An In atom (neighbours O at 2.04, 2.16, 2.19, 2.23, 2.24 and 2.63 Å; nearest metal In at 3.22 Å; 2.28 Å from the defect) at interstitial H (charge +1; as a hydroxyl; nearest metals In at 2.3 Å, Zn at 2.4 Å, Zn at 2.4 Å, Ga at 2.7 Å and In at 2.8 Å) in non-crystalline InGaZnO4 formed by cooling at 3 kelvin per picosecond was studied in HSE06 ΔSCF on r2SCAN geometries (remark: not checked against measurements; a learned potential made the glass; includes a lasting rearrangement of the glass; without the cell's charged background, about 0.2 eV higher per unit of positive charge), where its core-level In 3d binding-energy shift (relative to its element's mean in the defect-free film) equals -0.05 eV.